Calculated properties

| Crystal | Space group | System | Method | Remark | Result |
|---|---|---|---|---|---|
| Sr2SnRuO6 | I4/m | - | DFT-PBEsol | - | density of states within about 0.2 eV of the Fermi level 0.494 states/eV per atom; spin polarisation near the Fermi level -99.55 %; largest spin moment on one atom 1.376 μB |
| Al₂AsGaSb₂ | P3m1, no. 156 | (0001) biaxial strain, ε_∥ = -2.25%, ε_⊥ = 0 | DFT (LDA) | without LO-TO splitting | highest zone-center phonon frequency 375 cm⁻¹ |
| Ag₂Ni₃PdSn₂ | Pm, no. 6 | (010) plane strained biaxially by -0.75% | DFT-PBE | - | theoretical band gap 0.00 eV |
| Mg₃Pb₅S₇Se | R3m, no. 160 | (0001) plane strained biaxially by +0.8% | PBE0 | - | theoretical smallest direct gap 1.750 eV |
| AlInMgO₄ | Imma, no. 74 | - | PBE+D3(BJ) | - | hole mass (harmonic mean over directions) 1.424 m_e |
| Se₂TaTe₂W | P6̄m2, no. 187 | - | rev-vdW-DF2 | - | formation energy -0.43 eV per atom |
| B₃P₄Sc | Imm2, no. 44 | at 3 gigapascals | r²SCAN+rVV10 | - | density of states within about 0.2 eV of the Fermi level 0.463 states/eV per atom |
| Al₂Ga₃N₅ | I4̄m2, no. 119 | - | DFT-PBE | - | mean electron effective mass 0.21 electron masses |
| Pb₃S₈Si | R3̄m, no. 166 | (0001) plane strained biaxially by -0.8% | DFT-PBEsol | doubtful: it includes the strain energy of another functional's geometry | energy relative to the unstrained cell 2.579 meV/atom |
| WMoRuO9 | P4mm | +2% biaxial strain in the (110) plane, other dimensions held | DFT-PBEsol | - | energy relative to the unstrained cell 13.93 meV/atom; mean in-plane stress, positive in tension 7.874 GPa |
| Co₆TaW | P4/mmm, no. 123 | (001) plane strained biaxially by -1.2% | DFT-PBE | - | density of states within about 0.2 eV of the Fermi level 0.888 states/eV per atom |
| BaSrHf2O6 | Cmmm | -1.5% uniaxial strain along [100] | DFT-PBEsol | - | volume 13.9 Å³ per atom |